Simulation summary

compound, space group, case, method, remark, result
orthorhombic HfTiSi2O8, #71, "(010) surface, 9.4 Å film", r²SCAN+rVV10, -, ionization potential (IP) 7.80 eV
tetragonal Ti4CoCu3, #107, "(100) surface, 4.3 Å film", HSE, -, work function φ 4.00 eV
rhombohedral W4Mo3, #160, -, PET-OMat-S (machine-learned potential), -, enthalpy of formation -0.01 eV/atom
orthorhombic distrontium silicate (Sr2SiO4), #70, "Sn_Si center, 1 in 6", HSE, -, calculated max. energy gap near EF 5.077 eV; calculated energy gap between occupied and unoccupied states 5.077 eV
orthorhombic ScIn3GaN5, #44, "(100) surface, 6.9 Å film", HSE, doubtful: it includes the strain energy of another functional's geometry, surface energy σ 1.42 J/m²
tetragonal YBiO2I2, #99, "two-dimensional crystal, 1 layer", HSE06+D3, -, average nearest-neighbor distance 2.630 Å; geometric thickness (center to center of the outermost atoms) 6.086 Å; lattice constant a 3.938 Å
monoclinic ZrTiS4, #10, "two-dimensional crystal, 2 layers", r²SCAN, -, CBM depth below vacuum 5.75 eV
monoclinic carborundum (SiC), #8, "P_Si center (site 7 of 7), 7.14% P", r²SCAN, -, average DOS within approximately ±0.4 eV of the Fermi level 0.106 states/eV per atom
orthorhombic RuRhAl12, #38, "neutral V_Al center (next to 9 Al, 1 Rh and 1 Ru), 28-atom cell, from the pure elements", GGA-PBEsol, -, formation energy E_f 0.72 eV
PtTa2S2Se4, -, "P substituting for Se (3-fold site) in a sheet, 12.5% P", GGA-PBEsol, -, average DOS within approximately ±0.4 eV of the Fermi level 0.254 states/eV per atom
orthorhombic Mg2RhIn3, #51, "neutral Mg_In center (8-fold site), 24-atom cell, from the pure elements", PET-OMat-S (machine-learned potential), -, formation energy E_f -0.06 eV
orthorhombic Pd12TeSeS2, #44, -, HSE, -, calculated bandgap energy 0.00 eV
hexagonal Nb2V3Al, #194, -, GGA-PBEsol, -, lowest ω_opt(Γ) (< 0 if imaginary) 100.2 cm-1
cubic CrAsSe, #198, -, GGA-PBEsol, -, V/N 18.2 Å³ per atom
tetragonal Fe6PtPd, #123, "neutral V_Pd center, 32-atom cell", GGA-PBEsol, -, mean radial shift ⟨Δr⟩ of the defect's first neighbours (negative if inward) -0.068 Å; maximum host-atom displacement 0.074 Å
monoclinic CdHgZn3Te5, #8, "neutral Hg_i center, 30-atom cell, from the pure elements", r²SCAN, -, formation energy E_f 1.80 eV
monoclinic Ti6PtNiSi8, #6, "neutral Pt_Si center (site 4 of 8), 32-atom cell, from the pure elements", HSE, doubtful: it includes the strain energy of another functional's geometry, formation energy E_f -0.82 eV
In6GaAs7, Cm, "Se substituting for As (site 3 of 7), 1 in 21", LDA, doubtful: it includes the strain energy of another functional's geometry, substitution energy -0.24 eV
tetragonal CaAg2GaS4, #121, "P_S center, 1 in 16", r²SCAN+D3(BJ), doubtful: it includes the strain energy of another functional's geometry, substitution energy 1.95 eV
tetragonal Rb2TiCl4Br2, #139, "(100) surface, 10.7 Å film", r²SCAN+D3(BJ), -, calculated bandgap energy 2.09 eV
TaMo7, R-3m, "(10-10) surface, 5.1 Å film", HSE, -, calculated bandgap energy 0.00 eV
monoclinic WMo3P6As2, #8, -, GAM, -, V/N 14.4 Å³ per atom
rhombohedral AgCu2Al4, #166, "(10-11) surface, 12.0 Å film", GGA-PBEsol, -, work function φ 4.31 eV
tetragonal ErAu4, #87, -, HSE, "doubtful: the run may have ended in a false, metastable or unconverged electronic or spin state", net magnetic moment μ 0.51 Bohr magnetons per atom